1. beta-silicon nitride, H_i-O_i, spin-polarized, total moment 1 μB at charge state -2 and 0 μB at charge state -3, not the lowest-energy structure but a metastable one at charge state -2: DD-r²SCAN (remark: one charge is never the lowest (negative U); the pair isn't bound at some charges; such barriers missed their lab check, and real ones can be far lower) classical electron capture barrier at charge -2 from the configuration coordinate diagram 0.55 eV, Marcus electron-capture barrier, q = -2 0.61 eV, Marcus barrier height for hole trapping at the defect with charge -3 0.37 eV
2. isolated neutral C–Cd diatomic system, most stable electronic state found, E = 0 for the dissociated atoms: scalar-relativistic r²SCAN (remark: not checked against measurements) interaction potential at an internuclear distance of 0.15 Å 9487.3 eV, interaction potential at an internuclear distance of 0.2 Å 5575.3 eV, interaction potential at an internuclear distance of 0.25 Å 3497.8 eV, interaction potential at an internuclear distance of 0.3 Å 2290.3 eV, interaction potential at an internuclear distance of 0.35 Å 1565.9 eV, interaction potential at an internuclear distance of 0.4 Å 1115.6 eV
3. CoCp2 adsorbed on α-quartz SiO2(0001) with 9.7 geminal silanols per nm², non-dissociative adsorption, θ = 0.70 nm⁻²: r²SCAN+rVV10 (remark: this method missed its lab check) ΔE_ads (negative means binding) -0.51 eV
4. α-alumina (R-3c), Cl_O-H_i, defect charge of +2: DFT-r2SCAN (remark: such values missed their lab check) O 1s XPS binding energy shift from the pristine host (initial-state approximation, one atom 1.8 Å away from the defect center) 0.96 eV, initial-state O 1s core-level binding-energy shift relative to the perfect crystal (single atom 2.0 Å from the defect center, lower value of the 2 inequivalent sites at that distance) 1.21 eV, initial-state ΔEB(O 1s) w.r.t. perfect crystal (one atom at r = 2.0 Å from defect center, higher-valued of 2 site types at this r) 2.01 eV, O 1s XPS binding energy shift from the pristine host (initial-state approximation, one atom 2.1 Å away from the defect center) 0.82 eV, O 1s XPS binding energy shift from the pristine host (initial-state approximation, one atom 2.3 Å away from the defect center) -0.36 eV, initial-state O 1s core-level binding-energy shift relative to the perfect crystal (single atom 3.3 Å from the defect center, lower value of the 2 inequivalent sites at that distance) 1.29 eV
5. the gas-phase dissociative ionization e⁻ + BCl3(thf) → BCl3⁺ + THF + 2 e⁻, thf: tetrahydrofuran: ωB97M-V//ωB97X-D3(BJ) (remark: not checked against measurements) Eth (thermochemical, 0 K) 12.19 eV
6. the gas-phase dissociative ionization e⁻ + ZnMe(NEt2) → Zn(NEt2) + CH3⁺ + 2 e⁻: r²SCAN-D4//ωB97X-D3(BJ) (remark: not checked against measurements) Eth (thermochemical, 0 K) 13.21 eV
7. N(ads) on bare Al(111), atomic adsorption, coverage of 0.91 nm⁻²: r²SCAN+rVV10 shortest bond length between an N atom of the adsorbate and an Al atom of the surface 1.83 angstrom
8. gas-phase dissociative ionization e⁻ + tfac → CH3C(O)CHCCF3 + O⁺ + 2 e⁻, parent molecule: the neutral radical of the trifluoroacetylacetonato ligand: r²SCAN-D4//ωB97X-D3(BJ) (remark: not checked against measurements) Eth (thermochemical, 0 K) 19.18 eV
9. isolated neutral Be–Rb diatomic system, most stable electronic state found, E = 0 for the dissociated atoms: scalar-relativistic PBE0 (remark: not checked against measurements) interaction potential at an internuclear distance of 2.4 Å 0.864 eV, interaction potential at an internuclear distance of 2.6 Å 0.486 eV, interaction potential at an internuclear distance of 2.8 Å 0.120 eV, interaction potential at an internuclear distance of 3 Å -0.109 eV
10. interstitial O in non-crystalline Ga-Zn oxide of metal ratio Ga:Zn = 1:1, at a site where it rests at charge 0 as a peroxide ion, with O bonded to Zn at 1.99 Å, Ga at 2.01 Å, and O bonded to Ga at 1.89 Å: HSE06 (relaxed in HSE06) (remark: a learned potential made the glass; not checked against measurements, and a related check on crystals missed; one site in one model; includes a lasting rearrangement of the glass) (0/-) CTL below the CBM 1.11 eV, (-/2-) CTL below the CBM 1.62 eV, (0/2-) CTL above the VBM 1.59 eV, (0/-) CTL above the VBM 1.84 eV, (-/2-) CTL above the VBM 1.33 eV
11. atomic hydrogen on an amorphous HfO2 surface with 6.7 OH groups per nm², coverage of 0.84 nm⁻²: r²SCAN+rVV10 (remark: one small patch, and a learned potential made the glass) sum of the net atomic Bader charges over the adsorbate 0.58 e, vacuum-level change caused by the adsorbate -0.20 eV, absolute net spin population of the adsorbate from Hirshfeld analysis 0.00 μ_B
12. reaction Ru(cod)(CO)3* → Ru(cyclo[CCH2CH2CHCHCH2CH2CH])(CO)3* + H* on Ru(0001), cod: 1,5-cyclooctadiene: optB88-vdW//rev-vdW-DF2 (remark: this method puts whole depositions too far uphill; a ligand is bound by another atom than usual) reaction energy for separately adsorbed reactants and products -0.15 eV
13. clean (110) surface of molybdenum, Cl atom (bonded to Si) of intact adsorbed SiH2Cl2, surface coverage 0.89 nm⁻²: RPBE ΔSCF on r²SCAN+rVV10 geometries (remark: not checked against measurements; at best metastable, as a reacted form is lower) Cl 2p3/2 CLS vs. Si-bonded Cl in gas-phase SiH2Cl2 (WF of the adsorbate-free surface added) -2.80 eV
14. β-gallium oxide (C2/m), point defect Cl_O, Wyckoff position 4i, 3-fold coordinated by Ga, average bond length 1.91 Å: HSE06 + a hydrogenic model with r²SCAN's band mass (remark: the host's gap may be too narrow; this method missed its lab check) (+/0) CTL above the VBM 4.19 eV, (+/0) CTL below the CBM 0.03 eV
15. one Co atom on free-standing monolayer 1H-WS2 with O in place of one S of the upper face, where it lands from below: r²SCAN+rVV10 Co Bader charge 0.50 e, Hirshfeld atomic spin moment, Co 1.12 μ_B, net spin moment 1 μ_B, r_min(Co–S) 2.10 angstrom, r_min(Co–W) 2.52 angstrom
16. N dangling bond (backed by two Si) with added H near the interface of SiO2 on Si3N4 (model 2), 0.9 Å deep in a-Si3N4, measured from interface 2: DFT-r2SCAN (remark: one site in one model; shallow levels aren't counted; a lower structure may be missing) stable charge state q for any EF in the a-Si3N4 gap 0.00 e